Computed values

rhombohedral rhodium sulphate (R-3, #148)
functional: DFT (r2SCAN)
Rh c-axis RMS displacement at 298 K: 0.065 Å
u_rms of Rh perpendicular to c at 298 K: 0.066 Å
S c-axis RMS displacement at 298 K: 0.072 Å
u_rms of S perpendicular to c at 298 K: 0.068 Å
O c-axis RMS displacement at 298 K: 0.110 Å
u_rms of O perpendicular to c at 298 K: 0.100 Å

trigonal RhSF (P3m1, #156)
functional: r2SCAN+rVV10
Rh c-axis RMS displacement at 298 K: 0.106 Å
u_rms of Rh perpendicular to c at 298 K: 0.068 Å
S c-axis RMS displacement at 298 K: 0.107 Å
u_rms of S perpendicular to c at 298 K: 0.075 Å
F c-axis RMS displacement at 298 K: 0.113 Å
u_rms of F perpendicular to c at 298 K: 0.105 Å

monoclinic PtBa6S5 (C2/m, #12)
functional: r2SCAN+rVV10
rms displacement u_rms of Ba along [100] at T = 298 K: 0.103 Å
b-axis RMS displacement of Ba at 298 K: 0.102 Å
Ba c-axis RMS displacement at 298 K: 0.103 Å
rms displacement u_rms of Pt along [100] at T = 298 K: 0.117 Å
b-axis RMS displacement of Pt at 298 K: 0.116 Å
Pt c-axis RMS displacement at 298 K: 0.117 Å

monazite-type bismuth(III) phosphate (P21/c, #14)
functional: DFT (r2SCAN)
rms displacement u_rms of Bi along [100] at T = 298 K: 0.086 Å
b-axis RMS displacement of Bi at 298 K: 0.089 Å
Bi c-axis RMS displacement at 298 K: 0.097 Å
rms displacement u_rms of P along [100] at T = 298 K: 0.067 Å
b-axis RMS displacement of P at 298 K: 0.070 Å
P c-axis RMS displacement at 298 K: 0.069 Å

Ba(OH)2·H2O (Pmc21)
functional: r2SCAN+rVV10
rms displacement u_rms of H along [100] at T = 298 K: 0.183 Å
b-axis RMS displacement of H at 298 K: 0.176 Å
H c-axis RMS displacement at 298 K: 0.189 Å

rhombohedral Cr3AlMg2S8 (R-3m, #166)
functional: DFT (r2SCAN)
Mg c-axis RMS displacement at 298 K: 0.090 Å
u_rms of Mg perpendicular to c at 298 K: 0.092 Å
Al c-axis RMS displacement at 298 K: 0.080 Å
u_rms of Al perpendicular to c at 298 K: 0.090 Å
Cr c-axis RMS displacement at 298 K: 0.076 Å
u_rms of Cr perpendicular to c at 298 K: 0.077 Å

YFeO4 (I41/amd)
functional: r2SCAN+U
Y c-axis RMS displacement at 298 K: 0.063 Å
u_rms of Y perpendicular to c at 298 K: 0.081 Å
Fe c-axis RMS displacement at 298 K: 0.058 Å
u_rms of Fe perpendicular to c at 298 K: 0.083 Å
O c-axis RMS displacement at 298 K: 0.083 Å
u_rms of O perpendicular to c at 298 K: 0.115 Å

Y2Te5O13 (P-1)
functional: r2SCAN+rVV10
rms displacement u_rms of Y along [100] at T = 298 K: 0.071 Å
b-axis RMS displacement of Y at 298 K: 0.087 Å
Y c-axis RMS displacement at 298 K: 0.084 Å
rms displacement u_rms of Te along [100] at T = 298 K: 0.085 Å
b-axis RMS displacement of Te at 298 K: 0.082 Å
Te c-axis RMS displacement at 298 K: 0.085 Å

orthorhombic SiP2 (Pnma)
functional: r2SCAN+rVV10
rms displacement u_rms of Si along [100] at T = 298 K: 0.101 Å
b-axis RMS displacement of Si at 298 K: 0.084 Å
Si c-axis RMS displacement at 298 K: 0.112 Å
rms displacement u_rms of P along [100] at T = 298 K: 0.107 Å
b-axis RMS displacement of P at 298 K: 0.091 Å
P c-axis RMS displacement at 298 K: 0.111 Å

monoclinic ordered Cs0.4Li0.6I (C2/m, #12)
functional: r2SCAN+rVV10
rms displacement u_rms of Cs along [100] at T = 298 K: 0.174 Å
b-axis RMS displacement of Cs at 298 K: 0.176 Å
Cs c-axis RMS displacement at 298 K: 0.208 Å
rms displacement u_rms of Li along [100] at T = 298 K: 0.241 Å
b-axis RMS displacement of Li at 298 K: 0.214 Å
Li c-axis RMS displacement at 298 K: 0.218 Å

orthorhombic NpAgCsS3 (Cmcm, #63)
functional: r2SCAN+rVV10
rms displacement u_rms of Cs along [100] at T = 298 K: 0.135 Å
b-axis RMS displacement of Cs at 298 K: 0.121 Å
Cs c-axis RMS displacement at 298 K: 0.147 Å
rms displacement u_rms of Ag along [100] at T = 298 K: 0.112 Å
b-axis RMS displacement of Ag at 298 K: 0.143 Å
Ag c-axis RMS displacement at 298 K: 0.094 Å

monoclinic ordered PtSe0.5S1.5 (C2/m, #12)
functional: r2SCAN+rVV10
rms displacement u_rms of Pt along [100] at T = 298 K: 0.083 Å
b-axis RMS displacement of Pt at 298 K: 0.060 Å
Pt c-axis RMS displacement at 298 K: 0.063 Å
rms displacement u_rms of Se along [100] at T = 298 K: 0.090 Å
b-axis RMS displacement of Se at 298 K: 0.076 Å
Se c-axis RMS displacement at 298 K: 0.080 Å

monoclinic AlBiSr3O6 (P21/c, #14)
functional: DFT (r2SCAN)
rms displacement u_rms of Al along [100] at T = 298 K: 0.058 Å
b-axis RMS displacement of Al at 298 K: 0.077 Å
Al c-axis RMS displacement at 298 K: 0.057 Å
rms displacement u_rms of O along [100] at T = 298 K: 0.088 Å
b-axis RMS displacement of O at 298 K: 0.093 Å
O c-axis RMS displacement at 298 K: 0.089 Å

tetragonal ordered Hf0.5Zr0.5O2 (I41md, #109)
functional: DFT (r2SCAN)
Hf c-axis RMS displacement at 298 K: 0.068 Å
u_rms of Hf perpendicular to c at 298 K: 0.069 Å
Zr c-axis RMS displacement at 298 K: 0.065 Å
u_rms of Zr perpendicular to c at 298 K: 0.068 Å
O c-axis RMS displacement at 298 K: 0.073 Å
u_rms of O perpendicular to c at 298 K: 0.091 Å

Li2Mg2Si4O11 (P-1)
functional: DFT (r2SCAN)
rms displacement u_rms of Li along [100] at T = 298 K: 0.151 Å
b-axis RMS displacement of Li at 298 K: 0.160 Å
Li c-axis RMS displacement at 298 K: 0.129 Å
rms displacement u_rms of Mg along [100] at T = 298 K: 0.092 Å
b-axis RMS displacement of Mg at 298 K: 0.092 Å
Mg c-axis RMS displacement at 298 K: 0.068 Å

Al4C2SeS (I-4)
functional: DFT (r2SCAN)
S c-axis RMS displacement at 298 K: 0.075 Å
u_rms of S perpendicular to c at 298 K: 0.070 Å